Calculated properties

- LiAlTiO4 in P4322: r²SCANh calculated band gap E_g 4.42 eV
- orthorhombic GaAl₂BO₆ in Pnma: r²SCAN bulk modulus B 227 GPa
- monoclinic Cu₂Hg₃Ga₂S₂Cl₆ in C2/c: HSEsol net magnetic moment μ 0.00 Bohr magnetons per atom
- orthorhombic BWO in Aea2: HSE06 static relative permittivity 38.8 [observed: Bi2WO6 (russellite, Pca21): static permittivity = 60 (298 K)]
- hexagonal antiperovskite Ba₃BiN: r²SCAN+rVV10 net magnetic moment μ 0.00 Bohr magnetons per atom
- hexagonal hafnium mononitride in P6₃/mmc, wavelength: 633, thickness: 10: PBEsol smallest principal value of ħω_p 3.81 eV, second-largest principal plasma energy ħω_p as a fraction of the largest 0.72, width of the transparency window above the lowest plasmon 0.00 eV, spectral reflectance at 633 nm 80 %, LSPR quality factor −ε′/ε″ (λ = 633 nm) 1.59, lightness index L* 90
- Ta4CoSi in P4/mcc: r²SCAN shear modulus G 136 GPa, Young's modulus 341 GPa
- monoclinic Ge₄Si₅O₁₈ in C2/c: r²SCAN high-frequency dielectric constant ε_∞ 2.62, frequency of the lowest Γ-point optical mode 64 cm^-1, ω_max(Γ) with LO–TO splitting 1225 cm^-1
- orthorhombic MgV₂Co₃Sb₃ in Imm2: r²SCAN with the gap of HSE06, with independent particles k_film(365 nm) 3.27, film n at 365 nm 3.65
- CaScTaNbO3N3 in R3: HSE06 net magnetic moment μ 0.00 Bohr magnetons per atom
- Ta2Nb4GaAl3 in Amm2, spin-orbit: if heavy: the Boltzmann equation for a metal (on r²SCAN's electron-phonon coupling, with PBEsol's spin-orbit correction) phonon-limited electrical resistivity at room temperature 19.40 μΩ cm, r2SCAN electron-phonon resistivity at room temperature in the lowest-resistivity direction, including any SOC correction 10.16 μΩ cm, maximum-to-minimum directional resistivity ratio from r2SCAN with any spin-orbit coupling correction 3.52, electronic mean free path ℓ at room temperature from r²SCAN, with any spin–orbit coupling correction included 10.9 nm, Drude momentum relaxation time of electrons at room temperature in r2SCAN, with any spin-orbit coupling correction included 20.7 fs, line resistivity at 8 nm linewidth and 300 K (square cross-section, r2SCAN with any spin-orbit coupling correction) 18.8 μΩ cm
- trigonal CsCu₃O₂ in P3̄m1, temperature: 300: r²SCAN+U maximum directional κ_L at room temperature from the r2SCAN+U phonon Boltzmann transport equation 1.58 W/mK, κ_l,avg (300 K, isotopically pure, BTE, r²SCAN+U) 1.22 W/mK, four-phonon scattering fraction for heat-carrying modes at room temperature from the Boltzmann transport equation with r2SCAN+U 21.2 %, r2SCAN+U BTE phonon MFP at 50% thermal conductivity accumulation at room temperature 3.1 nm, a-axis lattice thermal conductivity κ_lat at room temperature (r2SCAN+U, phonon BTE) 1.58 W/mK, b-axis lattice thermal conductivity κ_l at room temperature from Boltzmann transport theory at the r²SCAN+U level 1.58 W/mK
- NaPd2PtO6 in Cmmm: r²SCAN calculated density 7.72 g/cm3, atomization energy per atom 3.95 eV per atom, electronic density of states at the Fermi level N(E_F) 0.208 per eV per atom
- trigonal Ca₄Ti₂Ta₃N₉ in P3̄m1: r²SCAN bulk modulus B 216 GPa
- cubic ZnBe₃Te₄ in P4̄3m, temperature: 300: r²SCAN+rVV10 largest eigenvalue of κ_lat (r2SCAN, phonon BTE, T = 300 K) 26.07 W/mK, lattice contribution to the thermal conductivity at room temperature (directional average, single isotope per element, r2SCAN + BTE) 29.65 W/mK, fractional four-phonon contribution to the inverse lifetime of heat-carrying phonons at room temperature from Boltzmann transport theory at the r2SCAN level 8.7 %, phonon mean free path at 50% cumulative lattice thermal conductivity at room temperature (BTE, r2SCAN) 150.9 nm, lattice thermal conductivity along the a axis at room temperature from the Boltzmann transport equation with r2SCAN 26.07 W/mK, κ_L along b at room temperature (r2SCAN, phonon BTE) 26.07 W/mK
- SiS2F12 in Pnnm: HSE06+D3 volume per atom 13.7 A^3/atom